rev-vdW-DF2 gives the reaction CH3CH2CH2* → CH3CHCH2* + H* on Mo/N-terminated β-Mo2N(001) (remark: not checked against measurements) a reaction energy with each species adsorbed separately of -0.45 eV. r2SCAN+rVV10 gives a free-standing (101) film of 8 cation layers cut from polar orthorhombic (Pca21) HfO2 (polar axis c, in-plane lattice relaxed, with areas as cut, with 1 × (OH⁻ added on the positive face and H⁺ added on the negative face) per 36 Å² cell) (remark: not checked against measurements) a vertical distance from cation layer 1 to cation layer 2, counted from the surface with positive bound charge of 1.646 Å, a vertical distance from cation layer 2 to cation layer 3, counted from the surface with positive bound charge of 1.837 Å, a vertical distance from cation layer 3 to cation layer 4, counted from the surface with positive bound charge of 1.820 Å, a vertical distance from cation layer 4 to cation layer 5, counted from the surface with positive bound charge of 1.843 Å, a vertical distance from cation layer 5 to cation layer 6, counted from the surface with positive bound charge of 1.793 Å and a vertical distance from cation layer 6 to cation layer 7, counted from the surface with positive bound charge of 1.932 Å. r2SCAN ΔSCF on r2SCAN+rVV10 geometries predicts that a C atom (bonded to 3 H and Si; one of 3 alike) of intact adsorbed SiMe3(NMe2) on amorphous Al2O3 with 7.2 F per nm² (coverage 0.90 per nm²) (remark: not checked against measurements; one small patch, and a learned potential made the glass; the surface is metastable, as it has a lower form; a bond of the surface opens) has a ΔE_B(C 1s) relative to C bound to one Si and 3 H in gaseous (CH3)3SiN(CH3)2 of 0.97 eV, an initial-state contribution to the C 1s core-level shift relative to C bonded to 3 H and Si in gas-phase SiMe3(NMe2) of 1.77 eV and a final-state (relaxation) part of the C 1s binding-energy shift vs C bound to 3 H and one Si in gaseous (dimethylamino)trimethylsilane of -0.80 eV. r2SCAN+rVV10//rev-vdW-DF2 gives the step in which adsorbed WCl5 and adsorbed Si react to give adsorbed WCl4 and adsorbed SiCl on W(110) (remark: the same calculation in rev-vdW-DF2 missed its lab check; a lower minimum lies just before the saddle; only an estimate, as no saddle converged) an E_TS − E_IS, with the reactants adsorbed separately as the initial state of 0.89 eV. HSE06-D3(BJ)//r2SCAN+rVV10 predicts that the reaction B2H6(g) → BH3* + BH3(g) (dissociative adsorption; one BH3 stays on the Si rest atom) at an adatom and the nearest rest atom (bare Si and bare Si) on clean Si(111)-2×2 with adatoms (1.54 nm² cell) (remark: not checked against measurements) has a binding energy before reaction (negative if bound) of -0.37 eV and an energy of the separated products relative to the separated reactants of 0.57 eV. ωB97X-D3(BJ) gives gaseous Ru(CO)3(py)⁻ (doublet, anion of: tricarbonyl(pyridine)ruthenium) a ZPE correction of 3.077 eV. LAK on r2SCAN geometries predicts that an O atom (bonded to 3 In and 1 Ga at 2.02 to 2.46 Å) in amorphous 2:2:1 indium-gallium-zinc oxide (defect-free quenched configuration #5) (remark: such values missed their lab check; a learned potential made the glass) has a C_Q(¹⁷O) of 2.74 MHz. optB88-vdW//r2SCAN+rVV10 gives MoCl5 adsorbed on a full inhibitor layer of 3-hexyne (bound by hexyne → C6H9* + ½ H2; 3.0 per nm²) on bare Pt(111) (1.67 nm² cell) (remark: not checked against measurements; the adsorbed precursor is ionized, so this holds only at about one per cell) an energy change on adsorption of the intact molecule (negative if bound) of -1.66 eV. PBEsol (partly with r2SCAN force constants) + T-matrix and Boltzmann transport gives Br_C in β-SiC (1E20 defects/cc, defect charge +3, free-carrier scattering off) (remark: the same calculation in r2SCAN missed its lab check on dopants that give free carriers; the defect's scattering is probably a little low; may not be converged in the phonon mesh; from a small supercell, whose images affect the defect strongly) a lattice thermal conductivity κ_L at 200 K of 258 W/mK, a lattice thermal conductivity κ_L at 400 K of 145 W/mK and a lattice thermal conductivity κ_L at 600 K of 104 W/mK. r2SCAN meta-GGA gives an O atom (bonded to 1 Ga and 3 Zn; 3.02 Å from the defect) at an O vacancy (charge +2; the missing O was bonded to 2 Ga and 2 Zn; nearest metals Zn at 2.4 Å, Ga at 2.4 Å, Zn at 2.5 Å, Ga at 3.0 Å and Zn at 3.1 Å) in amorphous In-Ga-Zn oxide (In:Ga:Zn = 1:3:6) (remark: not checked against measurements; a learned potential made the glass; without the cell's charged background, about 0.2 eV higher per unit of positive charge; with the core hole its sign may differ) an initial-state oxygen 1s core-electron binding energy minus its mean value in the film without defects of -0.05 eV and an O 1s binding energy shift in the initial-state approximation, relative to the same atom without the defect of -0.22 eV. LAK on r2SCAN geometries gives an O atom (bonded to 2 In and 3 Zn; 3.34 Å from the defect) at interstitial H (charge +1; as a hydroxyl; nearest metals Ga at 2.4 Å, Ga at 2.6 Å, Zn at 2.6 Å, Zn at 2.9 Å and Ga at 3.0 Å) in InGaZnO4 in a low-density amorphous state at 5.53 g/cm³ (remark: such values missed their lab check; a learned potential made the glass) a C_Q(¹⁷O) of -1.29 MHz. rev-vdW-DF2 gives a W adatom on bare ZrN(100) (remark: the same calculation in r2SCAN+rVV10 missed its lab check on barriers; the program warned about an electronic state) a surface migration energy by the hopping mechanism, easiest direction of 1.592 eV. r2SCAN+rVV10 gives polar o-ZrO2 with 6.25% of the cations replaced by Ge (one Zr30Ge2O64 quasi-random supercell as a single-domain (001) film, equibiaxial strain of +1%, Voigt axes set with 1 on the long axis and 3 on the polarization vector counted from the fluorite structure) (remark: not checked against measurements) an elastic stiffness C44 of 77 GPa, an elastic stiffness C55 of 49 GPa and an elastic stiffness C66 of 87 GPa. r2SCAN on r2SCAN+rVV10 geometries predicts that a Zr atom (bonded to 4 Cl, and to 2 O of the surface) of intact adsorbed ZrCl4 on amorphous SiO2 with 4.1 OH groups/nm² (areal coverage of 0.69 per square nanometer) (remark: one small patch, and a learned potential made the glass; the surface is metastable, as it has a lower form) has an atoms-in-molecules (AIM) charge on Zr in the ground state of 2.44 e, a Bader charge on core-ionised Zr, counting the hole's positive charge of 2.39 e and a Bader electron gain ΔN of the adsorbate in response to core ionization (overestimates the transferred charge) of 0.17. r2SCAN meta-GGA predicts that an O atom (bonded to 1 In, 2 Ga and 1 Zn; 2.89 Å from the defect) at an O vacancy (charge 0; the missing O was bonded to 1 Ga and 2 Zn; nearest metals Ga at 1.6 Å, Zn at 1.7 Å, Zn at 1.8 Å, In at 3.0 Å and Ga at 3.4 Å) in amorphous 5:1:3 indium-gallium-zinc oxide (remark: such values missed their lab check; a learned potential made the glass) has a C_Q(¹⁷O) of 3.25 MHz and an electric-field-gradient (EFG) asymmetry η of 0.17. rev-vdW-DF2 gives breakdown of Co(CO)(NO) already adsorbed on Co/Si-terminated CoSi(100) into Co(CO)* and NO* (remark: an earlier saddle may be higher) a r(Co···O) of the scissile bond in the transition structure of 2.56 Å, a magnitude of the imaginary frequency at the transition state in the rigid-slab approximation of 79 cm-1, a Bader charge on the adsorbate in the transition state (net) of -0.67 e and a zero-point vibrational energy correction to the forward reaction barrier of -0.03 eV. r2SCAN+rVV10 gives a free-standing (0001) film of 3 cation layers cut from wurtzite (P63mc) AlN (2×2 cell, with 3 × (OH⁻ added on the positive face and H⁺ added on the negative face) per 33 Å² cell) (remark: not checked against measurements) a polar displacement at the film centre normalised to bulk, projected on the bulk polarisation direction of 121 %, an in-plane polar displacement of cations relative to anions at the film centre (magnitude) of 0.034 Å and a relative cation–anion displacement at the centre of the film (positive for cations shifted towards the positive surface) of 0.713 Å. harmonic transition-state theory on rev-vdW-DF2 predicts that CH2NHC* → CHNHC* + H* on Ni(111) (remark: this method missed its lab check on barriers) has a log10 of the forward rate constant in s⁻¹ at 200 °C of 7.1, a log10 of the forward rate constant in s⁻¹ at 300 °C of 8.2, a log10 of the forward rate constant in s⁻¹ at 400 °C of 9.0 and a common logarithm of the rate constant of the back reaction in s⁻¹ per site, at 300 °C and unit coverages of 7.9. PBE0-D3(BJ)//ωB97X-D3(BJ) gives dissociative electron attachment to gas-phase TaH4 yielding H⁻ and TaH3 (remark: not checked against measurements) a reaction threshold energy from thermochemistry at 0 K of 2.32 eV. DFT (PBEsol) gives Rh on Al's site in B2 RuAl (Pm-3m) (remark: not checked against measurements) a ΔE^f (hydrostatic, ΔV/V_0 = -1.5%) of 37 meV, a ΔE^f (hydrostatic, ΔV/V_0 = +1.5%) of -32 meV, a strain-induced change in formation energy, (001) biaxial strain of -2% of 32 meV, a strain-induced change in formation energy, (001) biaxial strain of +2% of -61 meV, a change in defect formation energy at -1% strain under uniaxial stress along [100] of 6 meV and a change in defect formation energy at +1% strain under uniaxial stress along [100] of -10 meV. ωB97M-V//ωB97X-D3(BJ) predicts that O⁻ formation from gaseous PO2H by electron-induced ion-pair dissociation, leaving P(O)H⁺ (remark: not checked against measurements) has a reaction threshold energy from thermochemistry at 0 K of 14.55 eV. r2SCAN+rVV10 gives an unsupported (100) nanosheet comprising 8 cationic layers of m-ZrO2 (P21/c) (clean slab) (remark: not checked against measurements) an effective coordination number (ECN) in cation layer 1 from the surface, top and bottom averaged of 5.2, an effective coordination number (ECN) in cation layer 2 from the surface, top and bottom averaged of 6.7, an effective coordination number (ECN) in cation layer 3 from the surface, top and bottom averaged of 6.7 and an effective coordination number (ECN) in cation layer 4 from the surface, top and bottom averaged of 6.7. binary-encounter-Bethe (BEB) theory on Hartree-Fock orbitals with an ωB97M-V threshold predicts that gaseous MoEtCl4 (name: tetrachloro(ethyl)molybdenum) (remark: not checked against measurements; Hartree-Fock's electronic state may differ from DFT's) has a total ionization cross section at an incident electron energy of 10 eV of 0.167 Å², a total ionization cross section at an incident electron energy of 12 eV of 0.514 Å², a total ionization cross section at an incident electron energy of 15 eV of 2.51 Å², a total ionization cross section at an incident electron energy of 20 eV of 7.50 Å², a total ionization cross section at an incident electron energy of 30 eV of 14.5 Å² and a total ionization cross section at an incident electron energy of 50 eV of 20.2 Å². scalar-relativistic r2SCAN gives an isolated neutral P–Br atom pair (ΔE = E_pair − ΣE_atom, lowest electronic state identified) (remark: not checked against measurements) an interaction energy ΔE_int at 1.1 Å of 66.08 eV, an interaction energy ΔE_int at 1.2 Å of 42.68 eV, an interaction energy ΔE_int at 1.3 Å of 26.54 eV, an interaction energy ΔE_int at 1.4 Å of 15.66 eV, an interaction energy ΔE_int at 1.5 Å of 8.448 eV and an interaction energy ΔE_int at 1.6 Å of 3.755 eV. HSE06 hybrid DFT gives missing O atom with F added, near the boundary of amorphous HfO2 on amorphous In3GaZn2O8 (within non-crystalline In3GaZn2O8, 0.5 Å from interface no. 1) (remark: one site in one model; a lower structure may be missing; not checked against measurements) a passivation energy with respect to molecular F2 for E_F at midgap of amorphous In3GaZn2O8 (exothermic < 0) of -4.14 eV and a reaction energy for passivating the defect with HF and liberating 1/2 H2, Fermi level at the middle of the amorphous In3GaZn2O8 band gap (exothermic negative) of -1.24 eV. r2SCAN meta-GGA gives the Si-terminated fluorite CoSi2(111) / CsCl-type RhAl(110) junction (listed from the bottom up, strained by up to 2%, each crystal's close-packed rows turned from the last one's by 9°) (remark: an idealized interface) a bottom CoSi2 net charge per area (Bader partitioning) of -1.2 e/nm² and an areal net Bader charge of the upper RhAl of 1.2 e/nm². r2SCAN meta-GGA predicts that a substrate-free layer, 0.72 nm thick, parallel to the (110) plane of Al3Sc (Pm-3m, no. 221) (5 atomic planes, Al termination on each side, ordered Cl adsorption on the top surface at 4.2 atoms nm⁻²) has a density of states at the Fermi energy per conductor atom of 0.372 states/(eV atom). harmonic transition-state theory on optB88-vdW//rev-vdW-DF2 predicts that the reaction Ru(C6H6)(tmm)* → Ru(tmm)* + C6H6* on Ru(0001) (tmm: trimethylenemethane) (remark: the same calculation in rev-vdW-DF2 missed its lab check on barriers; the path may rise further; only an estimate, as no saddle converged) has a log10 of the forward rate constant in s⁻¹ at 200 °C of 0.2, a log10 of the forward rate constant in s⁻¹ at 300 °C of 2.2, a log10 of the forward rate constant in s⁻¹ at 400 °C of 3.6, a common logarithm of the rate constant of the back reaction in s⁻¹ per site, at 300 °C and unit coverages of -21.1 and a log10 of the reactive sticking probability at 300 °C of -0.3. DFT (PBEsol) predicts that Ni_Al at the Σ3 (112)[1-10] STGB in CsCl-type NiAl (one antisite atom per 0.80 nm²) (remark: not checked against measurements) has a Rice-Wang change in reversible work of separation per antisite atom (negative if embrittling), antisite atom at its energetically preferred site on either cleaved surface of 0.38 eV. r2SCAN+rVV10 predicts that one H2 molecule in amorphous silicon oxycarbide with 9% C and no H (modelled as Si42C10O64) (remark: not checked against measurements; the glass is a bond-switching model) has a median over 5 cells of the minimum solution energy (relative to the free gas, negative if bound) of -0.13 eV and a ZPE-corrected solution energy at the most stable site (relative to the free gas, negative if bound, median of 5 cells) of -0.07 eV. ωB97X-D3(BJ) gives the reactant complex of the gas-phase protolysis AlH(CH3)2 + H2O2 → Al(CH3)2(OOH) + H2 (singlet) a hydrogen–hydrogen distance for the bond formed by the reaction of 1.66 Å and a H–H Mayer bond order (bond formed in the reaction) of 0.10. B2GP-PLYP-D3(BJ)//ωB97X-D3(BJ) gives the gas-phase dissociative electron attachment e⁻ + TiCl4(NMe3) → TiCl3(NMe3) + Cl⁻ (remark: not checked against measurements) a reaction threshold energy from thermochemistry at 0 K of -0.32 eV.